| Formula | Space group | System | Method | Result |
|---|---|---|---|---|
| PdNiSi$_2$ | P2$_1$ | (100) surface plane, 4.5 Å film | PBE | surface energy per unit area 0.77 J m-2 |
| Mg$_2$Zn$_2$SnSiO$_8$ | Imm2 | - | PBEsol | volume per atom 10.5 Å³/atom |